## InCdAsS [R3m]
r2SCAN+rVV10 results
shear modulus: 23 GPa
Young's modulus: 61 GPa

## SrLi4Cs2Ge16Si8P24 [P4/m]
r2SCAN+rVV10 results
shear modulus: 22 GPa
Young's modulus: 55 GPa

## zinc-blende CdS [F-43m]
r2SCAN+rVV10 results
shear modulus: 16 GPa
Young's modulus: 44 GPa
measured: CdS (P63mc): shear modulus 15 GPa; CdS (hexagonal, P63mc): Young's modulus 42 GPa (polycrystal, 293 K)

## BaV10O15 [Cmce]
r2SCAN+U results
shear modulus: 91 GPa
Young's modulus: 233 GPa

## Pb3TiO5 [Pmc21]
r2SCAN results
shear modulus: 28 GPa
Young's modulus: 65 GPa

## SnBiBaKO6 [F-43m]
r2SCAN results
shear modulus: 93 GPa
Young's modulus: 224 GPa

## Pa2Th2O9 [P-3m1]
r2SCAN results
shear modulus: 75 GPa
Young's modulus: 202 GPa

## GeSi2C3 [Cmc2_1]
r2SCAN+rVV10 results
shear modulus: 188 GPa
Young's modulus: 438 GPa

## MgCuTeSe3O10 [P-1]
r2SCAN+U+rVV10 results
shear modulus: 34 GPa
Young's modulus: 87 GPa

## MoNiPS2 [P3m1]
r2SCAN results
shear modulus: 24 GPa
Young's modulus: 60 GPa

## In27As26I [F-43m]
PBEsol results
shear modulus: 20 GPa
Young's modulus: 52 GPa

## GaLa3N [Imma]
r2SCAN results
shear modulus: 36 GPa
Young's modulus: 92 GPa

## Nb4Ir4LaSr7O24 [P1]
r2SCAN results
shear modulus: 65 GPa
Young's modulus: 175 GPa

## AsTe [Fm-3m]
r2SCAN+rVV10 results
shear modulus: 24 GPa
Young's modulus: 65 GPa

## Ti3Sc3BTe2 [P-62m]
r2SCAN results
shear modulus: 68 GPa
Young's modulus: 164 GPa

## Nd11Se8S8 [P-4]
r2SCAN results
shear modulus: 33 GPa
Young's modulus: 86 GPa

## Sc7SiS5 [Cmcm]
r2SCAN results
shear modulus: 56 GPa
Young's modulus: 141 GPa

## Hf9Li3N11 [P2/m]
r2SCAN results
shear modulus: 165 GPa
Young's modulus: 395 GPa

## Al7ScO12 [R-3]
r2SCAN results
shear modulus: 143 GPa
Young's modulus: 359 GPa

## Ti5Ca2O9 [P1]
r2SCAN+U results
shear modulus: 84 GPa
Young's modulus: 216 GPa

## Sc9Pb2N6S2 [P-3m1]
PBEsol results
shear modulus: 86 GPa
Young's modulus: 208 GPa

## Ga2MgS4 [C2/c]
r2SCAN results
shear modulus: 29 GPa
Young's modulus: 71 GPa

## V12Ag11O36 [C2]
r2SCAN results
shear modulus: 10 GPa
Young's modulus: 28 GPa

## Hf3ScCaN5 [C2/m]
r2SCAN results
shear modulus: 166 GPa
Young's modulus: 400 GPa